First-principles data

## CsY5S8 (C2/m)
r²SCAN+rVV10 results
rate of change of the band gap with pressure: -40.3 meV/GPa
calculated dE_g/d ln V: 1.63 eV
calculated derivative of the smallest direct gap with respect to ln V: 3.12 eV
bulk modulus under hydrostatic loading: 40.4 GPa

## CsFe3(SeO3)2F6 (P-3m1, trigonal)
r²SCAN+U results
rate of change of the band gap with pressure: 28.3 meV/GPa
calculated dE_g/d ln V: -0.99 eV
logarithmic volume derivative of the magnetic moment: 0.01
bulk modulus under hydrostatic loading: 34.9 GPa